Computed values

## IrNi3B2, thin (100)-oriented layer, thickness ≈ 11 Å, indexed as {111} in the underlying cubic cell
EV93 results
workfunction: 4.50 eV